Simulation summary

## ZrFeRhGa [F-43m], (110) surface, 8.6 Å film
DFT-r2SCAN results
magnetic moment: 0.37 μ_B/atom

## Ti5Mn4Co [P4/mmm]
DFT-r2SCAN results
remark: doubtful
magnetic moment: 0.29 μ_B/atom

## BaCoTe2O8 [C2/m, #12]
HISS results
magnetic moment: 0.25 μ_B/atom

## PtCoGe, slab model of the (010) surface, about 9 Å thick (on the ordered crystal's own axes), with Ru for the outermost Co
DFT-HSE06 results
magnetic moment: 0.53 μ_B/atom

## Fe3Pt2Pd(001) [P2/m, #10], 13.0 Å film
mTASK results
magnetic moment: 1.85 μ_B/atom

## SrVZnF6(11-20) [P312, #149], 8.1 Å film
DFT-r2SCAN results
magnetic moment: 0.33 μ_B/atom

## Pu2Pt2In [P4/mbm], (100) surface, 3.8 Å film
DFT-r2SCAN results
remark: not the ground state
magnetic moment: 2.26 μ_B/atom

## Zr4V3Fe3W2 [R-3m, #166]
DFT-r2SCAN results
magnetic moment: 0.35 μ_B/atom

## CoPt8(100) [I4/mmm, #139], 8.2 Å film
vdW-DF2 results
magnetic moment: 0.42 μ_B/atom

## Mn4RhCo3 [I4/mmm], (100) surface, 4.0 Å film
AM05 results
magnetic moment: 2.75 μ_B/atom

## Fe4Ge, slab model of the (110) surface, about 9 Å thick, with Os for the outermost Fe
DFT-HSE06 results
magnetic moment: 1.77 μ_B/atom

## MoNi4 [C2/m, #12]
DFT-r2SCAN results
magnetic moment: 0.50 μ_B/atom